DFT results

Na6SnI8 (Fm-3m) by r2SCAN+rVV10 => incompressibility 17 GPa
Ba<sub>7</sub>AuSb<sub>2</sub>O<sub>2</sub> (I4/mmm) by r2SCAN+rVV10 => electronic density of states at the Fermi level N(E<sub>F</sub>) 0.10 per eV per atom
Sr<sub>2</sub>Mg<sub>3</sub>Ga (R-3m) by r2SCAN meta-GGA => ε<sub>2</sub>^inter(0.5 eV) 92, ε<sub>2</sub>^inter(0.75 eV) 54, ε<sub>2</sub>^inter(1 eV) 32, ε<sub>2</sub>^inter(1.25 eV) 18, ε<sub>2</sub>^inter(1.5 eV) 17, ε<sub>2</sub>^inter(2 eV) 11
TiNi<sub>6</sub>Al<sub>5</sub> (Immm) by r2SCAN meta-GGA => real part of the dielectric function at 633 nm -0.50, imaginary part of the dielectric constant at a wavelength of 633 nm 15